Computed values

[r2SCAN+rVV10] wurtzite-type AlN with calcium substituted on 4.17% and germanium on 4.17% of the cation sites, zero stress, one Al44Ca2Ge2N48 special quasirandom structure (SQS): average Z*_Born(N) for directions perpendicular to c = -2.54 e, average cc component of the Born effective charge tensor of N = -2.69 e
[r2SCAN+rVV10] wurtzite-type GaN with strontium substituted on 12.5% and germanium on 12.5% of the cation sites, zero stress, one Ga36Sr6Ge6N48 special quasirandom structure (SQS): average Z*_Born(N) for directions perpendicular to c = -2.70 e, average cc component of the Born effective charge tensor of N = -2.78 e
[r2SCAN+rVV10] wurtzite-type AlN with magnesium substituted on 16.7% and germanium on 16.7% of the cation sites, zero stress, one Al32Mg8Ge8N48 special quasirandom structure (SQS): average Z*_Born(N) for directions perpendicular to c = -2.51 e, average cc component of the Born effective charge tensor of N = -2.65 e
[r2SCAN+rVV10] wurtzite-type AlN with zinc substituted on 12.5% and molybdenum on 4.17% of the cation sites, zero stress, one Al40Zn6Mo2N48 special quasirandom structure (SQS) (remark: the gap is narrow, which makes responses unsure): average Z*_Born(N) for directions perpendicular to c = -2.54 e, average cc component of the Born effective charge tensor of N = -2.74 e
[r2SCAN+rVV10] wurtzite-type Al0.75Sc0.25N with gallium substituted on 25% of the cation sites, zero stress, one Al24Sc12Ga12N48 special quasirandom structure (SQS): average Z*_Born(N) for directions perpendicular to c = -2.72 e, average cc component of the Born effective charge tensor of N = -2.87 e